Cu3VSeS3 in R3m, #160 by GW (G0W0 from r²SCAN) -> quasiparticle weight at valence top 0.71, quasiparticle weight at conduction bottom 0.69
Pd-Pt-Sn compound Pd2PtSn4 in R-3m, #166 by r²SCAN -> mean Bader charge (Pd) -0.69 e, mean Bader charge (Pt) -1.01 e, mean Bader charge (Sn) 0.60 e
TlUCl4 in C2/c by r²SCAN+U shifted to the HSE06 gap -> refractive index at 589 nm (along c) 1.01, refractive index at 589 nm (perpendicular to the bc plane) 1.99, refractive index at 589 nm (along b) 2.01
Ca2CrNbO6 in P21/c by r²SCAN+U -> elastic constant (C11) 300 GPa, elastic constant (C12) 139 GPa, elastic constant (C13) 103 GPa, elastic constant (C22) 311 GPa, elastic constant (C23) 102 GPa, elastic constant (C33) 344 GPa
Eu-Pd-In compound EuPd2In7 in I4/mmm, #139 by r²SCAN -> mean Bader basin volume (Eu) 19.8 Å³, mean Bader basin volume (Pd) 22.2 Å³, mean Bader basin volume (In) 24.2 Å³
CsRhS2 (cesium rhodium sulfide) in R-3m, #166 by r²SCAN -> mean Bader basin volume (Cs) 30.7 Å³, mean Bader basin volume (Rh) 15.5 Å³, mean Bader basin volume (S) 21.8 Å³
ScVO2(SeO3)2 in P21/c by r²SCAN -> hole mass (along b) 1.9 m_e, hole mass (at 2° from c) 2.6 m_e, hole mass (at 2° from the normal to the bc plane) 9.7 m_e
NH4Al(CO3)(OH)2 in Pnma, #62 by HSE -> computed least direct gap 7.39 eV, computed band gap with spin-orbit coupling 7.39 eV
Mg3Ga2 in Immm by r²SCAN -> interband ε2 (3 eV) 9.6, interband ε2 (5 eV) 2.3
LaRh3Si2 (lanthanum rhodium silicide) in Imma, #74 by r²SCAN -> states at the Fermi level per eV per atom of its element (La 5d) 0.19, states at the Fermi level per eV per atom of its element (La 4f) 0.026, states at the Fermi level per eV per atom of its element (Rh 4d) 0.13, states at the Fermi level per eV per atom of its element (Si 3p) 0.10
NaCeBrCl4 in C2/m, #12 by r²SCAN+rVV10 -> field gradient Vzz (Br) -12.7 ×10²¹ V/m², field gradient's asymmetry (Br) 0.41, quadrupole coupling size (Br) 94.6 MHz, highest NQR line (Br) 48.6 MHz
LaYGe2 in Pmc21 by r²SCAN -> site moments (La) 0.04 μB, site moments (Y) 0.05 μB